CoLi2O3 in C2/m was studied in r2SCAN, where its volume equals 7.9 Å³/atom. K2CrI4 in I4/mmm was studied in r2SCAN, where its volume equals 43.6 Å³/atom. CaPtSi in P213 was studied in PBE, where its volume equals 21.6 Å³/atom. Within r2SCAN, Pb2TiReO6 in P-1 is found to have a volume of 12.5 Å³/atom.